We ran rev-vdW-DF2//r2SCAN+rVV10 on the reaction O-H* + Ru(dmpd)2 → O-Ru(dmpd)* + Hdmpd (Ru(dmpd)2 = bis(2,4-dimethylpentadienyl)ruthenium) on a-HfO2 (6.7 OH/nm²) (cell footprint 1.19 nm²) (remark: r2SCAN+rVV10 missed its lab check on barriers; an approximate top, which may be no true saddle; one patch of a glass that a learned potential made; the saddle may be that of another motion) and found that its activation barrier relative to the adsorbed state is 1.42 eV and its ΔE‡ relative to the separated reactants is 0.21 eV.
When the reaction H(g) + Cl* → HCl(g) (abstraction by a radical) at a surface Si atom on Si(110)-Cl surface (cell cross-section 1.25 nm² parallel to the surface) is calculated with r2SCAN+rVV10 (remark: this method missed its lab check on barriers; includes the strain of a crowded layer), the E_a from the adsorbed state is 0.16 eV, the ΔE_TS with reactants at infinite separation as reference is 0.09 eV, the reverse activation energy from the adsorbed products is 1.25 eV and the energetic span δE, max(E_j − E_i) with state j after state i, desorption included is 0.23 eV.
When the reaction MoCl5 → MoCl5* (between the inhibitors) at a full inhibitor layer of ethanol (bound by EtOH → C2H5O* + ½ H2; 5.7 per nm²) on bare Ru(0001) surface (cell footprint 1.57 nm²) is calculated with optB88-vdW//r2SCAN+rVV10 (remark: not checked against measurements; the adsorbed precursor is ionized, so this holds only at about one per cell; the inhibitors move aside, over an unknown barrier; the top may be a constrained point on the way into the layer), the activation barrier relative to the adsorbed state is 0.35 eV.
When the reaction O-AlMe(OiPr)* + NH3 → O-Al(NH2)(OiPr)* + CH4 (co-reactant's ligand exchange; following O-H* + AlMe2(OiPr) → O-AlMe(OiPr)* + CH4; the grafted Al is bonded to one O and one OH of the surface) on α-cristobalite SiO2(101) surface with a single-silanol density of 4.9 nm⁻² (cell cross-section 1.63 nm² parallel to the surface) is calculated with r2SCAN+rVV10 (remark: this method missed its lab check on barriers), the E_a from the adsorbed state is 1.59 eV, the ΔE_TS with reactants at infinite separation as reference is 0.74 eV and the reverse activation energy from the adsorbed products is 1.64 eV.
When the ligand transfer F* + TiCl4 → Cl* + TiFCl3, which hands Cl to a top Al atom (originally bonded to 3 O and 3 F) on fluorine-passivated α-Al2O3(0001) with 15.3 fluorine atoms per nm² (simulation cell with a 1.37 nm² cross-section parallel to the surface) is calculated with RPBE//r2SCAN+rVV10 (remark: r2SCAN+rVV10 missed its lab check on barriers; a surface atom is also pulled from its site), the E_a from the adsorbed state is 3.01 eV, the saddle-point energy relative to the separated reactants is 3.20 eV and the reverse activation energy from the adsorbed products is 0.97 eV.
When the reaction CH3* + H* → CH4(g) (recombinative desorption) at two bonded surface atoms (Ga-CH3 and N-H) on GaN (10-10) surface, otherwise clean (cell cross-section 1.32 nm² parallel to the surface) is calculated with RPBE//r2SCAN+rVV10 (remark: r2SCAN+rVV10 missed its lab check on barriers), the activation barrier is 2.36 eV and the reverse activation energy from the adsorbed products is 1.14 eV.
When the ligand transfer F* + Hacac → acac* + HF, which hands acac to a top Hf atom (originally bonded to 6 F) on (100)-oriented HfF4 surface (simulation cell with a 1.52 nm² cross-section parallel to the surface) is calculated with rev-vdW-DF2//r2SCAN+rVV10 (remark: r2SCAN+rVV10 missed its lab check on barriers), the E_a from the adsorbed state is 0.60 eV, the saddle-point energy relative to the separated reactants is -1.10 eV, the reverse activation energy from the adsorbed products is 0.17 eV and the highest overall barrier between any state and a later state, with the desorption step counted is 0.79 eV.
We ran rev-vdW-DF2//r2SCAN+rVV10 on the etch step CCl4(g) → CCl3 (near the surface, with no covalent bond to it) + Cl (on 3 Mo) (CCl4 breaking its C-Cl bond) on monolayer MoS2, with one top S in 16 missing (simulation cell with a 1.40 nm² cross-section parallel to the surface) (remark: not checked against measurements; the path was followed in a higher electronic state) and found that its E_a from the adsorbed state is 0.31 eV, its saddle-point energy relative to the separated reactants is -0.07 eV, its reverse reaction barrier is 0.44 eV and its overall activation energy, taken as the largest climb from any state to a later one is 0.31 eV.